Simulation summary

* C, 2D form, ε_biax = -0.8% in plane: AM05 energy difference ΔE with respect to the unstrained lattice 4.503 meV/atom, mean in-plane 2D stress (positive = tensile) -3.429 N/m
* RbAuSe (Cmcm, orthorhombic), +1.5% biaxial strain parallel to (001): LDA energy difference ΔE with respect to the unstrained lattice 1.788 meV/atom, mean in-plane stress (negative in compression) 0.639 GPa
* wurtzite InSb, +2% biaxial strain parallel to (0001): PBEsol energy difference ΔE with respect to the unstrained lattice 6.618 meV/atom, mean in-plane stress (negative in compression) 1.582 GPa
* sinoite (Si₂N₂O), -1% biaxial strain parallel to (010): r2SCAN energy difference ΔE with respect to the unstrained lattice 2.640 meV/atom, mean in-plane stress (negative in compression) -3.560 GPa